DFT results

formula	space group	case	theory	remark	diffusion barrier along [001] without ZPE correction [eV]	migration energy E_m along [001] including zero-point energy [eV]
Ta₄N₅	I4/m, #87	interstitial B diffusion	r2SCAN	not checked against measurements; one hop wasn't confirmed by a DFT saddle, so a barrier may be higher; a lower path may have been missed	2.18	2.17
tantalum mononitride	P6̄2m, #189	interstitial P diffusion, at the energy minimum P displaces one N atom and sits on its lattice site	r2SCAN	not checked against measurements; the small cell strains the interstitial, raising its energy; the small cell strains the saddle, raising its energy; a lower path may have been missed	4.75	4.74